## tetragonal Ca1 Mo2 O8 Y1 (I-4), evaluated at temperature T = 600 K
r2SCAN+U results
50% quantile of the κ<sub>L</sub>-weighted phonon frequency distribution: 58 cm⁻¹
90% quantile of the κ<sub>L</sub>-weighted phonon frequency distribution: 248 cm⁻¹

## triclinic Co1 O14 S2 Te2 Y2 (P-1), evaluated at temperature T = 300 K
r2SCAN+U results
90% quantile of the κ<sub>L</sub>-weighted phonon frequency distribution: 188 cm⁻¹

## NZP-type SrZr<sub>4</sub>(PO<sub>4</sub>)<sub>6</sub>, evaluated at temperature T = 300 K
r2SCAN results
50% quantile of the κ<sub>L</sub>-weighted phonon frequency distribution: 76 cm⁻¹
90% quantile of the κ<sub>L</sub>-weighted phonon frequency distribution: 269 cm⁻¹

## triclinic Cu1 Nd2 O14 S2 Te2 (P-1), evaluated at temperature T = 300 K
r2SCAN results
90% quantile of the κ<sub>L</sub>-weighted phonon frequency distribution: 182 cm⁻¹